Computed values

* Mo2C (Pbcn, #60), Ni solute, rich limits from the elemental reference phases or the onset of spontaneous vacancy formation, neglecting secondary compound phases: PBEsol on r2SCAN geometries (remark: the same calculation in r2SCAN missed its lab check; this route is in doubt) equilibrium activation energy Q for diffusion via Mo vacancies in the Mo-rich limit, measured from its lowest-energy site 5.34 eV, equilibrium activation energy for diffusion by the Mo vacancy mechanism, relative to its most stable site (C-rich limit) 5.03 eV
* Cu2O(100) with a bridging OH density of 5.6 nm⁻², as a model of the native oxide on Cu, reaction TiCl4 → TiCl3* + Cl* (with one of the surface's OH pulled off it and onto the Ti, so that the unit has no bond to the surface), in-plane cell area 1.43 nm², pressure of the gas 10 Pa: transition-state theory on optB88-vdW//r2SCAN+rVV10 (remark: r2SCAN+rVV10 missed its lab check on sticking probabilities; a product has no bond to the surface, and might desorb; includes a rearrangement of the surface; the product can fall back, so it assumes a further step that takes 1 s) base-10 logarithm of the per-site net rate in s⁻¹ at 150 °C, assuming no competing reactions 4.3, base-10 logarithm of the per-site net rate in s⁻¹ at 250 °C, assuming no competing reactions 2.8, base-10 logarithm of the per-site net rate in s⁻¹ at 350 °C, assuming no competing reactions 0.4, base-10 logarithm of the per-site net rate in s⁻¹ at 450 °C, assuming no competing reactions -1.3